crystal  case  theory  remark  maximum total electron ionization cross section σ_max [Å²]  energy of the electron-impact ionisation cross-section maximum [eV]
gaseous RhCl(OH)  name: chloro(hydroxo)rhodium  binary-encounter-Bethe (BEB) theory on Hartree-Fock orbitals with an ωB97M-V threshold  not checked against measurements; Hartree-Fock's electronic state may differ from DFT's  9.69  82
gaseous GaH(OH)  name: hydrido(hydroxo)gallium  binary-encounter-Bethe (BEB) theory on Hartree-Fock orbitals with an ωB97M-V threshold  not checked against measurements  5.26  81